Simulation summary

## Cs2LuScTe4 (R-3m)
SevenNet-0 (machine-learned potential) results
formation energy per atom: -1.3 eV per atom